| formula | space group | case | method | remark | result |
|---|---|---|---|---|---|
| one adsorbed Ag atom on a (110)-oriented Cu substrate compressed by 1.5% along both in-plane directions | - | - | transition-state theory on r²SCAN+rVV10 | not checked against measurements | rate constant k_hop(25 °C) per path, second easiest direction 3.4e-05 s⁻¹; rate constant k_hop(100 °C) per path, second easiest direction 0.086 s⁻¹; rate constant k_hop(250 °C) per path, second easiest direction 650 s⁻¹; rate constant k_hop(400 °C) per path, second easiest direction 92000 s⁻¹ |
| wurtzite AlN | No. 186 | complex formed by an Al vacancy defect and Zn at the Al position, net spin 3 μB at charge +1 and 2 μB at charge 0 | r2SCAN | the same atoms are lower as another defect; the spin is unsure; may be a broken-symmetry spin state; from an extrapolated curve; such barriers missed their lab check, and real ones can be far lower | Marcus barrier for valence-band hole capture by the 0 charge state 0.06 eV |
| GeSe2 with an amorphous structure | - | reaction Ge-Se + H2 → Ge-H + H-Se of one molecule with one Ge-Se bond, at one 2.38 Å bond picked as typical, with the attacked Ge bonded to 4 Se, and the leaving Se to 2 Ge at an angle of 80° to the bond, at the transition state | r²SCAN+rVV10 | a learned potential made the glass; other bonds change too | magnitude of the imaginary frequency with all other glass atoms fixed 226 1/cm; distance between the attacked Ge and the leaving Se 3.89 Å; Ge–H attack distance (target atom to the attacking atom of the molecule) 1.97 Å; d(H_attacking–H_transferred) 0.82 Å; separation between the departing selenium and the hydrogen being transferred 2.04 Å |
| aqueous Si-N scission with HF as the etching species (SiF3-N(CH3)SiH3 cluster for SiCN) | - | 3 further explicit waters, etchant at 1 mol/L, associative path | ωB97M-V/SMD//B3LYP-D4 | this method missed its lab check; the change with temperature is unreliable; ωB97M-V's Si-N barriers are far below those from measured etch rates | maximum Gibbs energy rise from the reactants or any minimum to a later transition state at 80 °C 49.1 kJ mol⁻¹; log₁₀(k_TST/s⁻¹) per bond (80 °C, [etchant] = 1 M) 5.6 |
| regular Si-Si bond + F near the SiO2/Si(001) interface (model 2) | - | 1.9 Å into the Si from interface 1 | r2SCAN | one site in one model; a metastable level in HSE06; the same calculation in HSE06 missed its lab check | ε(+1/0) − E_VBM, Si 0.70 eV |
| reaction of adsorbed NH2 with adsorbed O to form adsorbed NH and adsorbed OH on the Si-terminated (110) facet of Mo5Si3 | - | - | harmonic transition-state theory on rev-vdW-DF2 | this method missed its lab check on barriers | log10 of the forward rate coefficient in s⁻¹ per surface site at 200 °C, for unit coverages of the reactants -5.7; log10 of the forward rate coefficient in s⁻¹ per surface site at 300 °C, for unit coverages of the reactants -2.4; log10 of the forward rate coefficient in s⁻¹ per surface site at 400 °C, for unit coverages of the reactants -0.1; log10 kb (s⁻¹ per site, unit coverages) at 300 °C 1.7 |
| the aqueous cleavage of the Si-O bond of SiF2-O in the ring SiF2O(SiH2O) (a cluster model of strained SiO2) by HF with H3O⁺ | - | 3 further explicit waters, etchant at 1 mol/L, its parts already together, an alternative to the lowest path found, associative path | ωB97M-V/SMD//B3LYP-D4 | this method missed its lab check; rough, as a constrained structure stands in for a saddle | maximum Gibbs energy rise from the reactants or any minimum to a later transition state at 25 °C 36.2 kJ mol⁻¹ |
| a-In–Ga–Zn–O with cation ratio In:Ga:Zn = 1:4:1 | - | Ga atom (bonded to 4 O; 3.78 Å from the defect) at interstitial H (charge +1; as a hydroxyl; nearest metals Zn at 2.4 Å, Ga at 2.6 Å, In at 2.7 Å, Ga at 2.9 Å and Ga at 3.3 Å) | r2SCAN | not checked against measurements; a learned potential made the glass; without the cell's charged background, about 0.2 eV higher per unit of positive charge; with the core hole its sign may differ | Ga 1s BE shift (initial state only) vs. mean Ga BE of the defect-free film -0.12 eV; ΔEB(Ga 1s, initial state) with respect to the same site in the defect-free cell 0.00 eV |
| O dangling bond with two Hf back bonds close to the interface of amorphous HfO2 on monolayer MoS2 | - | 1.2 Å into the amorphous HfO2 from interface 2 | HISS | one site in one model; shallow levels aren't counted; the defect moves or rebonds away from this site | thermodynamically stable charge state for a Fermi energy at the VBM of single-layer MoS2 1 e; equilibrium charge state (EF at the 1L-MoS2 CBM) -1 e |
| formation of Rh(PF3)4 and H2O from RhH(PF3)4 and OH via gas-phase abstraction | - | - | PBE0-D3(BJ)//ωB97X-D3(BJ) | the same calculation in ωB97M-V missed its lab check on transition metals' reaction enthalpies | enthalpy change of the reaction at 298 K -169.3 kJ mol⁻¹ |
| bixbyite In2O3 | Ia-3 | interstitial H next to interstitial O, net spin 1 μB at charge 0 and 0 μB at charge -1 | HISS + one-dimensional multiphonon theory with HSE06 coupling | one charge is never the lowest (negative U); the host also self-traps holes; from an extrapolated curve; near or past the s-wave limit, so it only shows fast capture; such values missed their lab check badly, and real capture can be far faster | hole-capture cross section of the -1 charge state at 300 K, direct multiphonon process 2.1e-14 cm² |
| reaction Ni(iPr-dad)2(g) + 2 SiH2I2(g) → NiSi2(s) + 2 iPr-dad(g) + 2 H2(g) + 2 I2(g) | - | iPr-dad: 1,4-diisopropyl-1,4-diazabutadiene | r²SCAN+rVV10//rev-vdW-DF2 | this method missed its lab check, putting depositions too far uphill | ΔE_rxn (electronic) 2.49 eV; reaction free energy at 200 °C with each gas at 1 bar 0.35 eV; reaction free energy at 300 °C with each gas at 1 bar -0.06 eV; reaction free energy at 400 °C with each gas at 1 bar -0.47 eV |
| β-Si3N4(0001), surface coverage 6.0 NH2 nm⁻² and 6.0 NH nm⁻² | - | reaction N-H* + Ni(acac)2 → N-Ni(acac)* + Hacac (first ligand exchange), 1.50 nm² cell | ωB97M-V//r²SCAN+rVV10 | r2SCAN+rVV10 missed its lab check on barriers; a spin crossing wasn't calculated | energy barrier measured from the adsorbed state 1.85 eV; ETS − E(separated reactants) 0.23 eV; reverse activation energy from the adsorbed products 0.33 eV |
| HfB2 (hafnium boride) | No. 191 | O trapped at a vacancy of B, O next to 1 B | r2SCAN | - | minimum O-B distance 1.40 Å; d(O–V_B) with the vacancy at the nearest ideal B site 0.74 Å |
| reaction Mo((CH3)3CN)2(N(CH3)2)2(g) + 2 SiH4(g) → MoSi2(s) + 2 CH3C(CH2)CH3(g) + 4 HCN(g) + 9 H2(g) | - | - | ωB97M(2) with measured sublimation enthalpies and rev-vdW-DF2's formation energy of the solid | the same calculation in ωB97M-V missed its lab check | enthalpy of reaction at 298 K 4.71 eV |
| parallel-plate capacitor of wurtzite-type Al0.67Sc0.33N(0001) with both Pt(111) plates grounded | - | 8 cation planes thick, ordered alloy with zigzag chains of the rarer cation, fcc Pt strained to fit the film, single domain, with In in place of all the outermost cations at its top interface | LDA on r²SCAN+rVV10 geometries | not checked against measurements; a band edge is near the Fermi level in r2SCAN+rVV10, so carriers may spill into the film; an interface reacted | difference in average electron barrier height of the two interfaces (polarization up minus down) 0.38 eV |